At the r²SCAN level, orthorhombic Ca3Cu3Ga8 (space group Immm, No. 71) shows an enthalpy of formation of -0.42 eV/atom.
At the r2SCAN+rVV10 level, rhombohedral Rb3Tl3CaBr8 (space group R-3m, No. 166) shows an enthalpy of formation of -1.61 eV/atom.
At the r2SCAN+U+rVV10 level, monoclinic TlSrMnBr5 (space group C2/c, No. 15) shows an enthalpy of formation of -1.54 eV/atom.
According to r²SCAN, orthorhombic Li7B18Cl (space group Amm2, No. 38) has an enthalpy of formation of -0.42 eV/atom.
According to r²SCAN, tetragonal ordered NaLiSe0.5S0.5 (space group P4mm, No. 99) has an enthalpy of formation of -1.38 eV/atom.
At the r²SCAN level, monoclinic La8Ag2C (space group C2/m, No. 12) shows an enthalpy of formation of -0.12 eV/atom.
According to r²SCAN, orthorhombic Ni2PtCu (space group Cmmm, No. 65) has an enthalpy of formation of -0.06 eV/atom.
At the r²SCAN level, hexagonal YNiAs (space group P-6m2, No. 187) shows an enthalpy of formation of -1.17 eV/atom.
At the r²SCAN level, orthorhombic YRh6Ga5 (space group Cmmm, No. 65) shows an enthalpy of formation of -0.76 eV/atom.
At the r2SCAN+rVV10 level, monoclinic C15H13N5O2 (space group Pc, No. 7) shows an enthalpy of formation of -0.07 eV/atom.
At the r²SCAN level, monoclinic VNi5 (space group C2/m, No. 12) shows an enthalpy of formation of -0.13 eV/atom.
According to r²SCAN, tetragonal Ir2CrGe (space group I4/mmm, No. 139) has an enthalpy of formation of -0.29 eV/atom.
At the r²SCAN level, rhombohedral Sc2Mg3 (space group R-3m, No. 166) shows an enthalpy of formation of 0.03 eV/atom.
At the r2SCAN+U level, monoclinic YMnF5 (space group C2/c, No. 15) shows an enthalpy of formation of -3.77 eV/atom.
According to r²SCAN, monoclinic Mg2CoSn2 (space group C2/c, No. 15) has an enthalpy of formation of -0.01 eV/atom.
According to r²SCAN, Sc2AsSe (space group R3m) has an enthalpy of formation of -1.68 eV/atom.
At the r2SCAN+U level, rhombohedral MgNiGa4O8 (space group R3m, No. 160) shows an enthalpy of formation of -2.18 eV/atom.
According to r²SCAN, PaRuIn (space group C2/m) has an enthalpy of formation of -0.53 eV/atom.
According to r²SCAN, Ba3Mg9Zn2 (space group Immm) has an enthalpy of formation of -0.03 eV/atom.
At the r2SCAN+rVV10 level, RbPuSnCl6 (space group P312) shows an enthalpy of formation of -1.99 eV/atom.
According to r2SCAN+rVV10, triclinic C12H8O4 (space group P-1, No. 2) has an enthalpy of formation of -0.34 eV/atom.
According to r²SCAN, monoclinic ScPd2Au2 (space group C2/m, No. 12) has an enthalpy of formation of -0.66 eV/atom.
At the r²SCAN level, orthorhombic UNp2O6 (space group Immm, No. 71) shows an enthalpy of formation of -3.69 eV/atom.
At the r²SCAN level, monoclinic ZrIrP (space group P2_1/m, No. 11) shows an enthalpy of formation of -1.24 eV/atom.